- AlInCu<sub>2</sub>Fe<sub>2</sub> [#187], at 10 GPa: PW91 DOS at the Fermi level 0.979 states/eV per atom, electron spin polarization in an energy window around E<sub>F</sub> -64.21 %, highest spin moment of any atom 2.129 Bohr magnetons